First-principles data

gas-phase AlCl2⁺ production via e⁻ + AlCl2(PH3) → AlCl2⁺ + PH3 + 2e⁻ by r2SCAN-D4//ωB97X-D3(BJ) (remark: not checked against measurements) -> thermodynamic energy threshold E_thr at 0 K 8.55 eV
a-InGaZnO4 obtained at a quenching rate of 3 K ps⁻¹, Ga atom (bonded to 4 O; to 5 O without the defect; 3.88 Å from the defect) at an O vacancy holding two H (charge +2; as one H on metal and a hydroxyl; the missing O was bonded to 2 In and 1 Ga; nearest metals Ga at 1.9 Å, In at 2.0 Å, In at 2.3 Å, Ga at 3.3 Å and Zn at 3.6 Å) by r2SCAN meta-GGA (remark: such values missed their lab check; a learned potential made the glass) -> ⁷¹Ga C_Q 17.7 MHz, EFG asymmetry parameter η 0.48
gas-phase reaction SnMe3Cl → SnMe2Cl + Me by ωB97M-V//PBE0-D3(BJ) -> bond-breaking enthalpy at 298 K 291.1 kJ mol⁻¹, Gibbs free energy of reaction at 298 K and 1 bar 242 kJ mol⁻¹, Gibbs free energy of reaction at 500 K and 1 bar 208 kJ mol⁻¹, Gibbs free energy of reaction at 700 K and 1 bar 173 kJ mol⁻¹
adsorbed acacH on Ru(0001), Hacac: acetylacetone (enol) by detailed balance with unit sticking on r2SCAN+rVV10//rev-vdW-DF2 (remark: the same calculation in rev-vdW-DF2 missed its lab check on binding energies) -> log₁₀ of the desorption rate coefficient in s⁻¹ at 200 °C -3.4, log₁₀ of the desorption rate coefficient in s⁻¹ at 300 °C 0.6, log₁₀ of the desorption rate coefficient in s⁻¹ at 400 °C 3.4
monoclinic ZrO2 (P21/c), Te on O's site, on the O site with 4 Zr neighbours at a mean 2.21 Å, net spin 0 μB at charge +4 and 1 μB at charge +3 by HISS (remark: it has rearranged away from the named sites; one charge is never the lowest (negative U); an unsure charge correction; the host also self-traps holes; such barriers missed their lab check, and real ones can be far lower) -> classical hole capture barrier at charge +3 from the configuration coordinate diagram 0.72 eV, non-radiative hole-capture barrier by Marcus theory, starting from charge state +3 0.73 eV
non-crystalline SiO2 with 4.1 surface OH groups per square nanometer, tetrakis(ethylmethylamido)hafnium adsorbed on a full inhibitor layer of (dimethylamino)trimethylsilane (bound by SiMe3(NMe2) + H* → SiC3H9* + C2H7N; 2.8 per nm²), less one molecule per cell,, 1.45 nm² cell, gas at 10 Pa by transition-state theory on ωB97M-V//r2SCAN+rVV10 (remark: not checked against measurements; one patch of a glass that a learned potential made; the slab has a lower form; with estimated vibrations) -> log10 of the equilibrium fractional coverage by the intact molecule at 250 °C, ignoring reactions -8.5
gas-phase ion-pair dissociation e⁻ + GeClI2 → GeI2⁺ + Cl⁻ + e⁻ by CCSD(T)//ωB97X-D3(BJ) (remark: not checked against measurements) -> thermodynamic energy threshold E_thr at 0 K 7.57 eV
CCHO on Mo(321) by rev-vdW-DF2 -> shortest adsorbate-to-substrate C–Mo bond distance 2.10 Å, shortest adsorbate-to-substrate O–Mo bond distance 2.09 Å, intramolecular C–C bond length of the adsorbed species 1.43 Å, d(C–H) in the adsorbate 1.10 Å, d(C–O) in the adsorbate 1.42 Å
solid-state Ga(NH3)Cl3, molecular crystal, space group Pbca, 8 formula units per primitive cell, hypothetical packing copied from the Al analogue by rev-vdW-DF2 (remark: this method missed its lab check on differences between like compounds; melting and decomposition are ignored; a free molecule has an imaginary mode; this functional's sublimation energies depend on the pseudopotentials) -> log₁₀[p_vap(25 °C)/Pa] -3.6, log₁₀[p_vap(100 °C)/Pa] 0.1, log₁₀[p_vap(150 °C)/Pa] 1.8, log₁₀[p_vap(200 °C)/Pa] 3.1, sublimation temperature at 1 Torr vapor pressure 434 K
non-crystalline Al2O3 carrying 7.2 OH per nm² of surface, surface Al atom (bonded to 6 O; 2.8 Å below the surface's top heavy atom) by PBEsol ΔSCF on r2SCAN+rVV10 geometries (remark: one small patch, and a learned potential made the glass; the surface is metastable, as it has a lower form; its calibration, in a metal, may not carry over) -> aluminum 2p3/2 ionisation energy referred to the vacuum level and calibrated against one measured line 79.37 eV
baddeleyite-type hafnia, Sc(Hf) defect, charge 0, spin 1/2, about C1 symmetry, nucleus: O with 2 Hf at 2.02 to 2.03 Å and 1 Sc at 2.14 Å, 2.75 Å from the atom with the most spin by r2SCAN on HSE06 geometries (remark: a lower, rearranged state exists) -> nuclear quadrupole coupling constant of ¹⁷O 1.02 MHz, spin-up minus spin-down electron count in the atom's Voronoi cell 0.050 electrons
one extra Bi atom in organosilicate glass (SiCOH) with a 1:1 methyl:Si ratio, charge +1, Fermi level at mid-gap, mean over cells' lowest sites by r2SCAN+rVV10 on r2SCAN geometries (remark: not checked against measurements; the glass is a bond-switching model) -> heat of solution relative to bulk Bi 2.93 eV, insertion energy relative to an isolated Bi atom 0.38 eV